## Sc4Zr2Al2ON (space group I4/mmm)
DFT (PBEsol) results
density of electronic states g(E) within roughly 0.2 eV on either side of the Fermi level: 0.651 states/eV per atom
arithmetic mean of the Voigt and Reuss shear moduli: 72.53 GPa
VRH Young's modulus: 182.5 GPa
C11: 231.8 GPa
C12: 63.41 GPa
C13: 77.86 GPa

## SnAg2BeTe4 (space group #121)
TPSS results
density of electronic states g(E) within roughly 0.2 eV on either side of the Fermi level: 0.149 states/eV per atom

## NbLaSr2O6 (space group #12)
DFT (PBEsol) results
hole effective mass (harmonic mean over directions): 3.201 m₀
arithmetic mean of the Voigt and Reuss shear moduli: 46.23 GPa
VRH Young's modulus: 124.1 GPa
Poisson's ratio (Voigt–Reuss–Hill average): 0.342
longitudinal sound velocity vl (polycrystalline): 5.864 km s⁻¹

## NiMoHfSi2 (space group #119), on the lattice of HfCoNiSi2
DFT (PBEsol) results
remark: without LO-TO splitting
highest Γ-point phonon frequency: 651 cm-1

## MgPb2S3 (space group #164)
DFT (PBEsol) results
remark: doubtful
mean clamped-ion dielectric constant: 11.38
directionally averaged lattice thermal conductivity κL at 300 K: 1.574 W/(m·K)
300 K lattice thermal conductivity (LTC) transverse to the c axis: 1.439 W/(m·K)
phonon thermal conductivity along the c-axis at 300 K: 1.844 W/(m·K)
average lattice thermal conductivity of the isotopically pure crystal at 300 K: 1.577 W/(m·K)
mean long-wavelength refractive index: 3.373

## two-layer pseudowollastonite (CaSiO3)
G0W0+BSE results
n_BSE(589 nm): 1.688
experiment: refractive index = 1.611 (pseudowollastonite, at 589 nm)

## YAgGa (space group P-6m2)
DFT (PBEsol) results
bulk modulus: 85 GPa

## Al2FeY (space group #63)
optB86b-vdW results
remark: doubtful: it includes the strain energy of another functional's geometry
heat of formation: -0.38 eV atom⁻¹